According to r2SCAN, Pt2O3F2 (P-1) has a bulk elastic modulus of 135 GPa.

At the r2SCAN+rVV10 level, Bi2Tl (P6/mmm) shows a bulk elastic modulus of 48 GPa.

At the r2SCAN level, In5MgS8 (F-43m) shows a bulk elastic modulus of 67 GPa.

At the r2SCAN level, CuZnF5 (C2/c) shows a bulk elastic modulus of 85 GPa.

At the r2SCAN+U level, CaNiSnO9P2 (Pnma) shows a bulk elastic modulus of 78 GPa.

At the r2SCAN level, SrPdGa2Si (Imm2) shows a bulk elastic modulus of 81 GPa.

At the r2SCAN level, PdIr3Sc4 (P4/mmm) shows a bulk elastic modulus of 165 GPa.

At the r2SCAN+rVV10 level, orthorhombic calcium chloride (Pnnm) shows a bulk elastic modulus of 28 GPa.

According to r2SCAN, Rh2NiBa (R3m) has a bulk elastic modulus of 83 GPa.

According to r2SCAN, Fe6PdPt5 (Immm) has a bulk elastic modulus of 210 GPa.

According to r2SCAN, CuPt6Pd (P4/mmm) has a bulk elastic modulus of 249 GPa.

According to r2SCAN, Cu4CaBa2O8 (Cmmm) has a bulk elastic modulus of 108 GPa.

At the r2SCAN+rVV10 level, La6CBi2N (Fm-3m) shows a bulk elastic modulus of 72 GPa.

According to r2SCAN+rVV10, NiRhTe4 (C2/m) has a bulk elastic modulus of 55 GPa.

At the r2SCAN+rVV10 level, SeS (selenium monosulfide) (P1) shows a bulk elastic modulus of 18 GPa.

At the r2SCAN+rVV10 level, Sc6YTe8 (Fm-3m) shows a bulk elastic modulus of 61 GPa.